First-principles data

Crystal & System & Theory & Remark & Ionic polarisation using formal charges [μC cm⁻²] \\
\hline
rutile TiO$_{2}$/HfO$_{2}$ (100) superlattice & 2 and 1 cation planes in turn, stress-free, space group Pnn2, the ideal rutile cell's axes & DFT (PBEsol) & not checked against measurements; the rutile cell can't hold a distortion that may lower it; the cell is polar, so this may be a frozen ferroelectric's response; undoped rutile TiO2 comes out much too soft & 23.3 \\
rutile TiO$_{2}$/SiO$_{2}$ (101) superlattice & layers 1 and 3 cation planes thick, unstressed P21 cell, in the ideal rutile frame & DFT (PBEsol) & not checked against measurements; functionals disagree on how polar it is; the cell is polar, so this may be a frozen ferroelectric's response; undoped rutile TiO2 comes out much too soft & 7.9 \\
perovskite SrTiO3 with 1 Ba for Sr in 4 formula units & (001) film clamped to the lattice of LaNiO3, space group Cmm2, pseudocubic axes a ≤ b & DFT-LDA & not checked against measurements; for one orientation of the dopants; the cell is polar, so this may be a frozen ferroelectric's response; omits the quantum motion that keeps real SrTiO3 non-polar; includes local shifts around the defects & 22.8 \\
rutile-structured TiO$_{2}$ with 2 aluminum substituted for titanium and 1 missing oxygen atom per 16 formula units & most energetically favorable configuration examined, (101) film epitaxially constrained to the MoO$_{2}$ lattice, symmetry P1, ideal rutile parent-cell axes & DFT (PBEsol) & not checked against measurements; the rutile cell can't hold a distortion that may lower it; for one orientation of the dopants; the cell is polar, so this may be a frozen ferroelectric's response; undoped rutile TiO2 comes out much too soft; includes local shifts around the defects & 10.2 \\
perovskite SrTiO$_{3}$:C (1 C_Ti per 8 f.u.) & stress-free, space group P1, pseudocubic axes a ≤ b ≤ c & r²SCAN+rVV10 & not checked against measurements; the cell is polar, so this may be a frozen ferroelectric's response; omits the quantum motion that keeps real SrTiO3 non-polar; includes local shifts around the defects & 32.8 \\
perovskite-type SrTiO$_{3}$ co-doped on the Ti sublattice with 1 Mg and 2 Ta per 8 formula units & lowest-energy config. found, stress = 0, SG P1, pseudocubic a ≤ b ≤ c & r²SCAN+rVV10 & not checked against measurements; the cell is polar, so this may be a frozen ferroelectric's response; its symmetry isn't settled; omits the quantum motion that keeps real SrTiO3 non-polar; includes local shifts around the defects & 5.4 \\
Sr$_{5}$Ti$_{4}$O$_{13}$ in the Ruddlesden-Popper structure & (001) film at +3% biaxial strain, space group Cmc21, the ideal Ruddlesden-Popper cell's axes a ≤ b & DFT-LDA & not checked against measurements; the cell is polar, so this may be a frozen ferroelectric's response & 23.4 \\
rutile-structured TiO$_{2}$ with 1 beryllium substituted for titanium and 1 missing oxygen atom per 16 formula units & most stable of the configurations tested, unstressed P1 structure, axes as in ideal rutile with a ≤ b & DFT-LDA & not checked against measurements; the rutile cell is partly reconstructed; the rutile cell can't hold a distortion that may lower it; the cell is polar, so this may be a frozen ferroelectric's response; undoped rutile TiO2 comes out much too soft; includes local shifts around the defects & 11.7 \\